Computed values

We ran r²SCAN+rVV10 on ordered InSe₀.₇₅S₀.₂₅ (P6₃/mmc) and found that its shear modulus is 15 GPa and its Young's modulus is 39 GPa.

When Al₆Ca₃Pt₄Zn (Immm) is calculated with DFT (r2SCAN), the shear modulus is 45 GPa and the Young's modulus is 114 GPa.

We ran r²SCAN+U on CuLaO₃ (R3̄c) and found that its shear modulus is 71 GPa and its Young's modulus is 187 GPa.

We ran DFT (r2SCAN) on Ca₂MgZn₂ (Immm) and found that its shear modulus is 18 GPa and its Young's modulus is 46 GPa.

We ran DFT (r2SCAN) on Zr2NbC3 (Pnma) and found that its shear modulus is 192 GPa and its Young's modulus is 461 GPa.

We ran DFT (r2SCAN) on Li₂P₂Sr (I4/mmm) and found that its shear modulus is 46 GPa and its Young's modulus is 106 GPa.

We ran r²SCAN+rVV10 on AgCu2SbTe4 (I-42m) and found that its shear modulus is 18 GPa and its Young's modulus is 47 GPa.

We ran DFT (r2SCAN) on Mn4Fe3Ga2 (P-1) and found that its shear modulus is 44 GPa and its Young's modulus is 116 GPa.

We ran r²SCAN+U on Hf₂O₆Sn (C2/m) and found that its shear modulus is 108 GPa and its Young's modulus is 280 GPa.

We ran r²SCAN+rVV10 on AlCuS₄Zn₂ (I4̄2m) and found that its shear modulus is 36 GPa and its Young's modulus is 96 GPa.

When Ge₄O₉Sr (P321) is calculated with DFT (r2SCAN), the shear modulus is 44 GPa and the Young's modulus is 114 GPa.

When Li₂Mn₃O₇ (P1̄) is calculated with r²SCAN+U, the shear modulus is 57 GPa and the Young's modulus is 143 GPa.